Compound & Space group & System & Method & Remark & Result & measured \\
\hline
Zn$_{2}$Y$_{2}$O$_{5}$ & No. 62 & - & r2SCAN meta-GGA & - & volume per atom 13.2 Å³ per atom & - \\
GaPtNi$_{6}$ & No. 123 & double counting: fixed, bands: pbesol, kelvin: 600 & PBEsol+DMFT at 600 K with a fixed double counting & - & DMFT magnetic-ion character of the band-edge states (lesser of the two edge values, 0 if there is no gap or a broad band defines it) 0.00 % & - \\
Nb$_{3}$YO$_{6}$ & No. 155 & - & r2SCAN meta-GGA & - & density ρ 6.02 g/cc; energy above the convex hull of competing phases -23 meV per atom; E$_{coh}$ 7.03 eV atom⁻¹ & - \\
MnWO4(SeO3) & P-3 & - & HSE06+D3 & - & volume per atom 12.7 Å³ per atom & - \\
Cr3N2 & I4/mmm & (112) surface & r2SCAN+rVV10 & - & work function φ 3.99 eV & - \\
C18H16N4S2 & P21/c & - & HSE06+D3 & - & net magnetic moment μ 0.00 Bohr magnetons per atom & - \\
V5Mn2Zn3 & P6/mmm & - & r2SCAN meta-GGA & - & volume per atom 14.2 Å³ per atom & - \\
pyrochlore Ru$_{2}$Hg$_{2}$O$_{7}$ & - & - & r2SCAN+rVV10 & - & formation enthalpy -0.91 eV atom⁻¹ & - \\
AlBO$_{3}$ & No. 15 & - & diffusion Monte Carlo on cohesion (with LDA's fixed nodes, against r2SCAN) & - & change in cohesive energy on going from DFT to diffusion QMC 0.02 eV atom⁻¹ & - \\
Fe$_{10}$Mo$_{2}$Tb & No. 71 & - & DFT (PBEsol) & 4f moments left out & largest local moment 2.29 Bohr magnetons; net magnetization 1.17 T; magnitude of the spin polarization at the Fermi level 1 %; min(E$_{non}$-FM) − E$_{FM}$ 6 meV per magnetic atom & Fe10Mo2Tb (ThMn12 type, I4/mmm): saturation moment per atom 0.377 μB (4.2 K) \\
PtY$_{2}$As$_{2}$ & No. 186 & compare: mixture & RPBE & - & GGA-RPBE energy gap 0.00 eV & - \\
Tc$_{3}$La$_{2}$O$_{9}$ & No. 197 & - & HSE06 hybrid DFT & - & volume per atom 13.3 Å³ per atom & - \\